DFT results

formula; symmetry; system; functional; remark; result
PdHgPb4; I422; +1% uniaxial strain along [001]; GGA-PBE; -; "density of states within about 0.2 eV of the Fermi level 0.417 states/eV per atom; energy relative to the unstrained cell 0.323 meV/atom; uniaxial stress, positive in tension 0.412 GPa"
W2Nb3; Fmmm, orthorhombic; -; rVV10; -; density of states within about 0.2 eV of the Fermi level 0.841 states/eV per atom
HfMoN2; P-6m2, hexagonal; +1% (0001) biaxial strain; GGA-PBE; -; "density of states within about 0.2 eV of the Fermi level 0.651 states/eV per atom; energy relative to the unstrained cell 3.036 meV/atom; mean in-plane stress, positive in tension 4.737 GPa"
FeCoPdNi; Pmmm, orthorhombic; -; GGA-PBEsol; -; "density of states within about 0.2 eV of the Fermi level 0.766 states/eV per atom; mean Fermi velocity 3.521 10⁵ m/s; spin polarisation near the Fermi level -60.27 %; largest spin moment on one atom 2.895 μB"
delta-Pd2Al3; P-3m1, trigonal; -; LAK; -; density of states within about 0.2 eV of the Fermi level 0.203 states/eV per atom
BiRuFe2O6; R3, rhombohedral; +3% (0001) biaxial strain, out-of-plane dimension fixed; GGA-PBEsol; -; "density of states within about 0.2 eV of the Fermi level 0.578 states/eV per atom; spin polarisation near the Fermi level -42.12 %; largest spin moment on one atom 3.584 μB; energy relative to the unstrained cell 26.85 meV/atom; mean in-plane stress, positive in tension 10.11 GPa"
NiPdGe; P4/nmm, tetragonal; -; GGA-PBE; doubtful; density of states within about 0.2 eV of the Fermi level 0.159 states/eV per atom
Ni3Cu3Sn2; Amm2, orthorhombic; +3.6% (001) biaxial strain, out-of-plane dimension fixed; GGA-PBEsol; -; "density of states within about 0.2 eV of the Fermi level 0.569 states/eV per atom; energy relative to the unstrained cell 33.36 meV/atom; mean in-plane stress, positive in tension 10.45 GPa"
gallium arsenide (GaAs); Fm-3m, cubic; at the lattice parameters of InAs; LDA; -; "density of states within about 0.2 eV of the Fermi level 0.731 states/eV per atom; mean Fermi velocity 8.313 10⁵ m/s"
InBSb2; P-4m2, tetragonal; +2% (001) biaxial strain; GGA-PBEsol; doubtful; density of states within about 0.2 eV of the Fermi level 0.130 states/eV per atom
ordered Pd2Ge0.5Si0.5; P-6m2, hexagonal; -; r²SCAN; -; density of states within about 0.2 eV of the Fermi level 0.462 states/eV per atom
rock-salt lanthanum monotelluride; -; +1.5% (110) biaxial strain; GGA-PBEsol; -; "density of states within about 0.2 eV of the Fermi level 0.689 states/eV per atom; mean Fermi velocity 6.433 10⁵ m/s; energy relative to the unstrained cell 4.152 meV/atom; mean in-plane stress, positive in tension 1.354 GPa"
VO2; I41/amd; at 3 GPa; GGA-PBE; -; "density of states within about 0.2 eV of the Fermi level 0.637 states/eV per atom; spin polarisation near the Fermi level 97.91 %; largest spin moment on one atom 1.073 μB"
copper disulfide (CuS2); Pnnm, orthorhombic; -; revPBE; -; density of states within about 0.2 eV of the Fermi level 0.467 states/eV per atom
CoAl2; P-3m1; at 8 GPa; r²SCAN; -; "density of states within about 0.2 eV of the Fermi level 0.439 states/eV per atom; spin polarisation near the Fermi level -19.07 %; largest spin moment on one atom 0.899 μB"
Mg2Cu3O5; I-4m2; at 12 GPa; GGA-PBEsol; -; density of states within about 0.2 eV of the Fermi level 0.683 states/eV per atom
Zr4CN3; Pm-3m; -; r²SCAN; -; "density of states within about 0.2 eV of the Fermi level 0.286 states/eV per atom; shear modulus (Hill average) 166.6 GPa; Young's modulus (Hill average) 411.0 GPa; elastic constant C11 536.4 GPa; elastic constant C12 117.0 GPa; elastic constant C44 142.8 GPa"
ordered Hf0.25Ti0.75Si; Pmmm, orthorhombic; -1% (001) biaxial strain; GGA-PBE; -; "density of states within about 0.2 eV of the Fermi level 0.569 states/eV per atom; energy relative to the unstrained cell 1.827 meV/atom; mean in-plane stress, positive in tension -1.807 GPa"
3R-niobium disulfide; -; -; GGA-PBE; -; "density of states within about 0.2 eV of the Fermi level 0.861 states/eV per atom; mean Fermi velocity 2.492 10⁵ m/s"
Sr2TaSnO6; P4/mmm; at 5 GPa; LDA; -; density of states within about 0.2 eV of the Fermi level 0.392 states/eV per atom
CaPd2P2; I4/mmm, tetragonal; +1% (001) biaxial strain; GGA-PBEsol; -; "density of states within about 0.2 eV of the Fermi level 0.353 states/eV per atom; energy relative to the unstrained cell 1.616 meV/atom; mean in-plane stress, positive in tension 1.568 GPa"
MnHgSe2; R3m, rhombohedral; -; GGA-PBEsol; "not the ground state; doubtful"; "density of states within about 0.2 eV of the Fermi level 0.043 states/eV per atom; spin polarisation near the Fermi level 40.38 %"
niobium digermanide (NbGe2); I4/mmm, tetragonal; at the lattice parameters of NbSi2; LDA; -; "density of states within about 0.2 eV of the Fermi level 0.294 states/eV per atom; mean Fermi velocity 7.082 10⁵ m/s"
NbCrC; P3m1, trigonal; -; GGA-PBEsol; -; "density of states within about 0.2 eV of the Fermi level 0.488 states/eV per atom; mean Fermi velocity 3.711 10⁵ m/s"
IrRhAl2; P4/mmm, tetragonal; +1% (001) biaxial strain; r²SCAN; -; "density of states within about 0.2 eV of the Fermi level 0.264 states/eV per atom; mean Fermi velocity 4.523 10⁵ m/s; energy relative to the unstrained cell 3.351 meV/atom; mean in-plane stress, positive in tension 4.036 GPa"
CdAg2Sn; Fm-3m, cubic; -; GGA-PBEsol; -; "density of states within about 0.2 eV of the Fermi level 0.311 states/eV per atom; mean Fermi velocity 10.94 10⁵ m/s"
bcc tantalum; -; -; GGA-PBEsol; -; "density of states within about 0.2 eV of the Fermi level 1.308 states/eV per atom; mean Fermi velocity 6.117 10⁵ m/s"
ilmenite-type silver bismuthate; -; under uniaxial strain of +3.6% in the [0001] direction, other dimensions fixed; GGA-PBEsol; -; "density of states within about 0.2 eV of the Fermi level 0.749 states/eV per atom; energy relative to the unstrained cell 4.592 meV/atom; uniaxial stress, positive in tension 2.820 GPa"
AuO2; R-3m; -; rev-vdW-DF2; -; "density of states within about 0.2 eV of the Fermi level 0.808 states/eV per atom; mean Fermi velocity 2.236 10⁵ m/s; energy relative to the Fmmm (form 1) structure -87.92 meV/atom"
gallium antimonide (GaSb); P4/nmm, tetragonal; at the lattice parameters of AlSb; LDA; doubtful; "density of states within about 0.2 eV of the Fermi level 0.468 states/eV per atom; mean Fermi velocity 8.443 10⁵ m/s"
lithium (Li); Fm-3m, cubic; -; GGA-PBEsol; -; "density of states within about 0.2 eV of the Fermi level 0.497 states/eV per atom; mean Fermi velocity 7.951 10⁵ m/s"
Zr4CN2; I4/mmm, tetragonal; -; LDA; -; density of states within about 0.2 eV of the Fermi level 0.505 states/eV per atom